Computed values

Within r2SCAN+SOC, tetragonal AuLi4 [I4/mmm] (lattice fixed to that of AuMg4) is found to have a N(E) within ~0.2 eV of EF of 0.350 states/eV per atom. ZrTiTe4 [P2/m] was studied in HSE06+D3(BJ), where its volume per atom equals 26.1 Å³/atom.